Q: What does r²SCAN give for CaF2-type nickel disilicide?
A: The theoretical density is 4.89 g/cm^3, the ΔE vs. competing phases is -29 meV per atom, the atomisation energy per atom is 5.01 eV atom⁻¹ and the Fermi-level density of states is 0.27 per eV per atom.
Experimentally, it has a density of 4.828 g/cm³ (X-ray).

Task: estimate the r2SCAN+rVV10 result for FeTaTe₂(100) (P2₁/c).
Answer: γ_surf 0.19 J m-2